1. rutile GeO$_{2}$ (No. 136), substitutional Os on the Ge site, charge 0, spin 1, about D2h symmetry, nucleus: Ge with 6 O at 1.86 to 1.93 Å, 2.93 Å from the atom with the most spin, mean of 2 alike: r2SCAN on HSE06 geometries e²qQ/h of ⁷³Ge -23.2 MHz, Voronoi spin population of the atom -0.003 electrons